amorphous HfO2 with 6.7 OH per nm², surface Hf atom (bonded to 6 O, and to O of the adsorbate; 3.1 Å below the adsorbate-free surface's top heavy atom) beside intact adsorbed MoO2Cl2, coverage 0.84 per nm² by HSE06 ΔSCF on r²SCAN+rVV10 geometries (remark: its lab check passed, but had no case like this; one small patch, and a learned potential made the glass; its calibration, in a metal, may not carry over; less sure for a transition metal in a compound) -> Hf 4f7/2 XPS binding energy referred to the vacuum level of the surface before adsorption and calibrated to a single measured peak 21.11 eV